Simulation summary

Compound, System, Theory, Remark, Infrared intensity per cell for polarization perpendicular to the surface [km/mol]
"hydroxylated α-cristobalite SiO2(101) (single silanols, 4.9 OH/nm²)", "band of the antisymmetric Si-O stretch of O bonded to two Si (one mode per cell) at the reacting site after the step O-SiMe3* + SiH2Cl2 → O-SiH2Cl* + SiMe3Cl (earlier: SiMe3(NMe2) binds at O-H and loses NMe2 as HNMe2), computational cell 1.6 nm² in area", rev-vdW-DF2, not checked against measurements; the product may have lower forms, 280